LiAl₅Sb₅I (Pmn2₁, orthorhombic) by DFT-HSE06 => theoretical least direct gap 1.85 eV
Ba₂MgPoO₆ (Fm3̄m, cubic) by DFT-r2SCAN => shear modulus 75 GPa, Young's modulus 185 GPa